Computed values

tetragonal Mg1 Se2 Sr1 (space group P4/mmm, tetragonal)
functional: DFT (PBEsol)
lowest optical phonon frequency at Γ (imaginary shown as negative): -48.14 cm-1